Computed values

According to Boltzmann equation in PET-MAD, on a structure that the potential relaxed and DFT didn't, HfSnO4 (P2/m) (temperature: 300) has a MLIP-BTE ⟨κ_lat⟩ at room temperature of 19.70 W/m-K, a lattice thermal conductivity along the most conductive direction at room temperature from the Boltzmann transport equation with a machine-learned potential of 25.03 W/m-K, a MLIP-BTE phonon thermal conductivity at room temperature, minimised over all directions of 15.25 W/m-K, a ratio of κL along the most conductive direction to that along the least conductive at room temperature (Boltzmann transport, ML interatomic potential) of 1.64, a directionally averaged lattice thermal conductivity κL of the isotopically pure crystal at room temperature from the phonon BTE with an ML potential of 20.07 W/m-K and a phonon ⟨Γ/ω⟩ at room temperature (MLIP, BTE) of 1.09 %.
At the Boltzmann equation in PET-MAD, on a structure that the potential relaxed and DFT didn't level, SnGeO4 (Cmmm) (temperature: 300) shows a MLIP-BTE ⟨κ_lat⟩ at room temperature of 31.73 W/m-K, a lattice thermal conductivity along the most conductive direction at room temperature from the Boltzmann transport equation with a machine-learned potential of 36.55 W/m-K, a MLIP-BTE phonon thermal conductivity at room temperature, minimised over all directions of 23.27 W/m-K, a ratio of κL along the most conductive direction to that along the least conductive at room temperature (Boltzmann transport, ML interatomic potential) of 1.57, a directionally averaged lattice thermal conductivity κL of the isotopically pure crystal at room temperature from the phonon BTE with an ML potential of 33.04 W/m-K and a phonon ⟨Γ/ω⟩ at room temperature (MLIP, BTE) of 1.07 %.
According to Boltzmann equation in PET-MAD, on a structure that the potential relaxed and DFT didn't, LaZnSbO (P4/nmm) (temperature: 300) has a MLIP-BTE ⟨κ_lat⟩ at room temperature of 2.96 W/m-K, a lattice thermal conductivity along the most conductive direction at room temperature from the Boltzmann transport equation with a machine-learned potential of 3.79 W/m-K, a MLIP-BTE phonon thermal conductivity at room temperature, minimised over all directions of 1.30 W/m-K, a ratio of κL along the most conductive direction to that along the least conductive at room temperature (Boltzmann transport, ML interatomic potential) of 2.93, a directionally averaged lattice thermal conductivity κL of the isotopically pure crystal at room temperature from the phonon BTE with an ML potential of 2.97 W/m-K and a phonon ⟨Γ/ω⟩ at room temperature (MLIP, BTE) of 2.87 %.
According to Boltzmann equation in PET-MAD, on a structure that the potential relaxed and DFT didn't, AgHgAsS4 (Pna21) (temperature: 300) has a MLIP-BTE ⟨κ_lat⟩ at room temperature of 0.70 W/m-K, a directionally averaged lattice thermal conductivity κL of the isotopically pure crystal at room temperature from the phonon BTE with an ML potential of 0.70 W/m-K, a phonon ⟨Γ/ω⟩ at room temperature (MLIP, BTE) of 6.07 %, a proportion of lattice thermal conductivity due to interband phonon tunnelling at room temperature (Boltzmann transport, machine-learned interatomic potential) of 17.46 %, a four-phonon scattering fraction for heat-carrying phonons at room temperature (BTE, MLIP) of 16.7 % and a phonon mean-free-path at a normalised accumulated thermal conductivity of 0.5 at room temperature (Peierls–Boltzmann equation, ML interatomic potential) of 29.5 nm.